DFT results

Within mBEEF, orthorhombic Mg2SbAsO6 [No. 63] is found to have an average volume per atom of 13.1 A^3/atom. trigonal Pb2Ba [No. 164] was studied in MACE-MPA-0 (machine-learned potential), where its average volume per atom equals 37.8 A^3/atom.